Computed values

Q: What does MACE-MPA-0 (machine-learned potential) give for orthorhombic CoPt3Si8 [Cmmm, no. 65] (uniaxial strain ε = -1.5% along [001])?
A: The volume is 15.5 Å³ per atom.